Computed values

Within r2SCAN+rVV10, Zr replacing a host Nb atom at the 180° domain wall lying in the (11-20) plane of ferroelectric LiNbO3 (R3c) (the Y wall, charge -1, defect at (0.5, 0.5, 0.5) of the non-polar parent's rhombohedral cell, one defect per 82 Å² of wall) (remark: not checked against measurements) is found to have a pristine-wall migration barrier for the same area of wall of 0.212 eV.

Within r2SCAN+rVV10, a C atom (bonded to H and 2 C; one of 5 alike) of intact adsorbed aniline on O-precovered Ru(0001) (0.25 ML, hcp sites, 2×2) (coverage 0.99 per nm²) is found to have a C-H bond distance of 1.08 Å, a bond length d(C-C) of 1.39 Å and a height relative to the topmost heavy atom of the surface before adsorption of 2.9 Å.

Within rev-vdW-DF2, the reaction SiCl3CH3* → CH3* + SiCl3* on Si-terminated PtSi(011) (axes b < a < c) (remark: not checked against measurements) is found to have a ΔE of reaction with adsorbates at infinite separation of -1.28 eV.

(111)-oriented polar orthorhombic Hf0.5Zr0.5O2 (space group Pca2_1) between short-circuited (0001)-oriented ruthenium electrodes (4 cation planes thick, ordered alloy, hcp Ru strained to fit the film, abrupt single-domain model, polarization counted from cubic fluorite) was studied in r2SCAN+rVV10 (remark: not checked against measurements), where its average out-of-plane polar cation–anion displacement in the bulk equals 0.17 Å.

Substitutional lithium (LiTi) in hexagonal close-packed Ti was studied in DFT (PBEsol) (remark: this method missed its lab check), where its change in defect formation energy at -1.5% volumetric strain under hydrostatic deformation equals -25 meV, its change in defect formation energy at +1.5% volumetric strain under hydrostatic deformation equals 20 meV, its E_f(ε) − E_f(0) for biaxial strain ε = -2% in the (001) plane equals -48 meV, its E_f(ε) − E_f(0) for biaxial strain ε = +2% in the (001) plane equals 22 meV, its formation energy change ΔE_form (uniaxial stress ∥ [100], -1% strain) equals -2 meV and its formation energy change ΔE_form (uniaxial stress ∥ [100], +1% strain) equals 9 meV.

the gas-phase reaction AsH → As + H was studied in a collision-limit estimate on CCSD(T)//PBE0-D3(BJ) (remark: not checked against measurements), where its upper-limit estimate of log10(k∞ / s⁻¹) at T = 200 °C equals -14.4, its upper-limit estimate of log10(k∞ / s⁻¹) at T = 300 °C equals -9.3 and its upper-limit estimate of log10(k∞ / s⁻¹) at T = 400 °C equals -5.7.

Within r2SCAN meta-GGA, He bound to a monovacancy in Rh (Fm-3m) (vacancies in equilibrium, under 1 bar of He, if no compound forms) (remark: not checked against measurements) is found to have a log₁₀ ceq (dissolved He atoms per host atom, T = 100 °C) of -51.7, a log₁₀ ceq (dissolved He atoms per host atom, T = 400 °C) of -31.3 and a log₁₀ ceq (dissolved He atoms per host atom, T = 800 °C) of -21.9.

Within r2SCAN meta-GGA, an unsupported nanowire of diameter 0.95 nm with its axis along [001], made of TiAl (P4/mmm) (indices of the four-atom cell, 18 atoms per repeat, as Al9Ti9, 300 K, current along the wire) (remark: not checked against measurements; magnetic here, unlike the bulk, perhaps spuriously; a lower magnetic state may have been missed) is found to have a ballistic conductance for a Fermi level shift of -0.2 eV of 4.07 G₀, a ballistic conductance for a Fermi level shift of -0.1 eV of 2.95 G₀, a ballistic conductance for a Fermi level shift of +0.1 eV of 2.96 G₀ and a ballistic conductance for a Fermi level shift of +0.2 eV of 4.61 G₀.

Within ωB97M-V//ωB97X-D3(BJ), loss of Cl⁺ from gas-phase SnCl(NH2)⁺ leaving neutral Sn(NH2) (remark: not checked against measurements) is found to have a reaction energy for dissociation at 0 K of 8.06 eV.

Within r2SCAN+rVV10, Dy-substituted Pbca Hf0.5Zr0.5O2 (antipolar orthorhombic), Dy/(all cations) = 6.25%, compensating O vacancy site fraction = 1.56% (stress-free, one quasi-random Hf15Zr15Dy2O63 cell) is found to have a Q_Bader(Dy), mean of 2.19 e, a Q_Bader(Hf), mean of 2.73 e, a Q_Bader(Zr), mean of 2.69 e and a Q_Bader(O), mean of -1.36 e.

Within HSE06 hybrid DFT, La3Sn5 (Cmcm) (r2SCAN structure, axes b < a < c) is found to have a ballistic conductance per unit area across the (001) plane of 0.302 ×10¹⁵ S/m², a ballistic conductance per unit area across the (100) plane of 0.248 ×10¹⁵ S/m², a ballistic conductance per unit area across the (010) plane of 0.245 ×10¹⁵ S/m², a ballistic conductance per unit area across the (110) plane of 0.248 ×10¹⁵ S/m², a ballistic conductance per unit area across the (101) plane of 0.283 ×10¹⁵ S/m² and a ballistic conductance per unit area across the (011) plane of 0.275 ×10¹⁵ S/m².

The reaction Si2H6 → SiH2(SiH3)* + H* (opening one of the surface's Si-Si bonds) on Cl-capped silicon (100)-(2×1) surface, one Cl on each atom of the dimers (1.18 nm² cell) was studied in HSE06-D3(BJ)//r2SCAN+rVV10 (remark: not checked against measurements), where its energy change of reaction from isolated reactants to adsorbed products equals 0.52 eV.

gaseous Ta(NMe2) (name: (dimethylamido)tantalum) was studied in CCSD(T)//ωB97X-D3(BJ) (remark: not checked against measurements; a ground state's spin is unsure), where its ionization energy (adiabatic) equals 6.64 eV.

the reaction SiCl* → Cl* + Si* on Si-terminated TiSi(210) (axes b < c < a) was studied in rev-vdW-DF2 (remark: this method missed its lab check), where its transition-state energy relative to the adsorbed reactant equals 0.12 eV.

the gas-phase reaction PbCl3 → PbCl2 + Cl was studied in a collision-limit estimate on ωB97M(2)//PBE0-D3(BJ) (remark: not checked against measurements), where its upper-limit estimate of log10(k∞ / s⁻¹) at T = 200 °C equals 5.4, its upper-limit estimate of log10(k∞ / s⁻¹) at T = 300 °C equals 7.3 and its upper-limit estimate of log10(k∞ / s⁻¹) at T = 400 °C equals 8.7.

Within ωB97X-D3(BJ), the gas-phase reaction MoOF4 + SiH3NHSiH3 → Mo(N(SiH3)2)(OH)F4 (second reactant: a molecular model of an imide bridge; surface modeled: silicon nitride) is found to have a Hirshfeld atomic charge q(Mo) in the product of 1.05 e.

Within r2SCAN meta-GGA, the Mg_Cu + B_i defect complex in Cu (Fm-3m) (108-site supercell, 2.27 Å apart, sharing 4 host neighbours, B beside 5 Cu) (remark: not checked against measurements; the lone B has another site of nearly the same energy) is found to have a binding energy Eb (positive values indicate an attractive interaction) of -0.254 eV.

the gas-phase oxidative addition Rh(C2H4)(acac) + HCl → RhH(C2H4)(acac)Cl (acac: acetylacetonate) was studied in r2SCAN-D4//ωB97X-D3(BJ) (remark: the same calculation in ωB97M-V missed its lab check on transition metals' reaction enthalpies; a species has a lower, rearranged form), where its enthalpy of reaction at 298 K equals -146.2 kJ mol⁻¹.

Si on Al's site next to a vacancy of Al in α-Al2O3 (R-3c) (charge 0, spin 1, about C1 symmetry, nucleus: Al with 6 O at 1.82 to 2.00 Å, 1.94 Å from the atom with the most spin) was studied in HSE06 hybrid DFT, where its e²qQ/h of ²⁷Al equals 3.38 MHz, its electric field gradient asymmetry parameter equals 0.49, its Voronoi atomic spin population ρ equals -0.006 electrons, its integrated s spin density inside the atomic PAW sphere equals -0.003 electrons, its p-projected spin magnetization within the atom's PAW sphere equals -0.004 electrons and its d-orbital spin population in the atom's PAW sphere equals -0.001 electrons.

The reaction O-[C4H12NSi]* + HfCl4 → O-HfCl3* + [C4H12NSi]Cl at a full inhibitor layer of bis(dimethylamino)dimethylsilane (bound by SiMe2(NMe2)2 + H* → SiC4H12N* + C2H7N; 2.1 per nm²) on amorphous SiO2 with 4.1 OH/nm² (1.45 nm² cell) was studied in r2SCAN+rVV10 (remark: not checked against measurements; from a constrained structure, not a true saddle; one patch of a glass that a learned potential made; the slab has a lower form), where its apparent activation energy relative to the separated reactants equals 0.27 eV and its energy barrier with respect to the adsorbed state equals 1.37 eV.

Within r2SCAN-D4/SMD//B3LYP-D4, the wet-etch reaction in which aqueous F⁻ breaks the Si-Si bond of silicon modeled as a Si(OH)3-SiH3 cluster (4 further explicit waters, etchant at 1 mol/L, associative path) (remark: this method missed its lab check; the change with temperature is unreliable) is found to have a lg(k/s⁻¹) per bond from Eyring theory at 80 °C and c(etchant) = 1 mol/L of 5.2.

Within transition-state theory on optB88-vdW//r2SCAN+rVV10, the reaction Ru(tmm)(CO)3 → Ru(tmm)(CO)3* (between the inhibitors; Ru(tmm)(CO)3 = tricarbonyl(trimethylenemethane)ruthenium) at a full inhibitor layer of ethanol (bound by EtOH → C2H5O* + ½ H2; 5.9 per nm²) on bare Mo(110) (1.54 nm² cell, gas at 10 Pa) (remark: not checked against measurements; from a constrained structure, not a true saddle; the inhibitors move aside, over an unknown barrier; the top may be a constrained point on the way into the layer; with estimated vibrations) is found to have a common logarithm of the net per-site reaction rate in s⁻¹ at 150 °C, competition from other reactions ignored of -12.4, a common logarithm of the net per-site reaction rate in s⁻¹ at 250 °C, competition from other reactions ignored of -10.6 and a common logarithm of the net per-site reaction rate in s⁻¹ at 350 °C, competition from other reactions ignored of -9.2.

Gd-doped layered hexagonal Al0.75Sc0.25N (8.33% of cation sites, layers held flat) (stress-free, one quasi-random Al32Sc12Gd4N48 cell) was studied in r2SCAN+rVV10, where its CN_eff(N) equals 4.3 and its average bond length lav of N equals 2.018 Å.

Within DFT (PBEsol), Hf0.5Zr0.5O2:Al (Pca2₁, 6.25% cation-site substitution, 1.56% of O sites vacant for charge balance) ((001) film at 0% biaxial strain, one quasi-random Hf15Zr15Al2O63 cell, uniform polarization reversal with oxygen crossing the cation planes, through Pbcm) (remark: the same calculation in r2SCAN+rVV10 missed its lab check; real films switch at far lower fields) is found to have a homogeneous-switching coercive field from the path's steepest slope, forward of 17.8 MV/cm and an intrinsic coercive field from the maximum slope of the switching path, backward of 14.9 MV/cm.

Within r2SCAN meta-GGA, an In atom (bonded to 6 O; 3.27 Å from the defect) at interstitial H (charge -1; as a hydroxyl; nearest metals Zn at 2.5 Å, In at 2.7 Å, In at 2.7 Å, In at 2.9 Å and Ga at 3.1 Å) in amorphous In-Ga-Zn-O (In:Ga:Zn = 4:2:3) (remark: not checked against measurements; a learned potential made the glass; it may ionize in a larger cell; metals trap two of the electrons, and in HSE06 such forms are almost never as stable as charge +1; without the cell's charged background, about 0.2 eV higher per unit of positive charge; with the core hole its sign may differ) is found to have a ΔEB(In 1s, initial state) with respect to the pristine-film In average of 0.11 eV and a defect-induced initial-state shift in the In 1s binding energy of the same atom of 0.09 eV.

Within r2SCAN-D4//rev-vdW-DF2, solid Hf(C5H4Me)2Cl2 (molecular crystal, space group Pnma, 4 formula units per primitive cell) (remark: the same calculation in rev-vdW-DF2 missed its lab check on differences between like compounds; melting and decomposition are ignored; this method overstates metal-organics' vapor pressures, on average over tenfold) is found to have a log10(p_vap/Pa) at 25 °C of -1.3, a log10(p_vap/Pa) at 100 °C of 2.3, a log10(p_vap/Pa) at 150 °C of 3.9, a log10(p_vap/Pa) at 200 °C of 5.2 and a temperature for a sublimation pressure of 1 Torr of 369 K.

An O atom (neighbours Zn at 1.92 Å (which has 4 O), Zn at 2.01 Å (5 O), In at 2.06 Å (4 O), Zn at 2.07 Å (5 O)) in amorphous In-Ga-Zn-O (In:Ga:Zn = 2:1:2) (defect-free, quenched sample 1, 1 eV broadening, energy scale calibrated to ZnO's measured peak) was studied in r2SCAN with a full core hole (remark: not checked against measurements; a learned potential made the glass), where its O K-edge XAS peak cross-section (1st of 4 peaks) equals 1.20 Mb, its σ_peak (O K-edge, 2nd of 4 peaks) equals 1.13 Mb, its O K-edge XAS peak height (absolute cross section, 3rd of 4 peaks) equals 0.39 Mb and its σ_abs at the 4th of 4 O K-edge maxima equals 0.39 Mb.

the gas-phase oxidative addition Ru(C6H6) + CH3OH → RuH(C6H6)(CH3O) was studied in r2SCAN-D4//ωB97X-D3(BJ) (ωB97X-V for some structures) (remark: the same calculation in ωB97M-V missed its lab check on activation energies), where its ΔH‡(298 K) relative to separated reactants on the singlet surface equals -34.2 kJ mol⁻¹.

Al(N(CH3)2)2Cl on Al-terminated Al3Ta(110) was studied in rev-vdW-DF2 (remark: this method missed its lab check on binding energies), where its free energy of adsorption with harmonic vibrational contributions at 200 °C and 10 Pa equals -1.52 eV, its free energy of adsorption with harmonic vibrational contributions at 300 °C and 10 Pa equals -1.20 eV and its free energy of adsorption with harmonic vibrational contributions at 400 °C and 10 Pa equals -0.88 eV.

Within ωB97X-D3(BJ), gaseous TaH2F (name: fluorodihydridotantalum) is found to have a centre-to-ligand Ta–H distance of 1.792 Å, a Ta-F internuclear distance of 1.858 Å, an angle F-Ta-H of 122 deg and a bond angle ∠(H–Ta–H) of 117 deg.

the fcc Cu(111) / Pnma Rh2Si(010) junction (listed from the bottom up, matched at 14:2 surface cells, strained by up to 2.7%, close-packed rows parallel) was studied in DFT (PBEsol) (remark: the same calculation in r2SCAN missed its lab check; an idealized interface), where its Wad (Rh2Si on Cu) equals 3.15 J m⁻².

the gas-phase dissociative ionization e⁻ + ZrF4(thf) → ZrF4⁺ + THF + 2 e⁻ (thf: tetrahydrofuran) was studied in PBE0-D3(BJ)//ωB97X-D3(BJ) (remark: not checked against measurements), where its thermochemical threshold at 0 K equals 14.56 eV.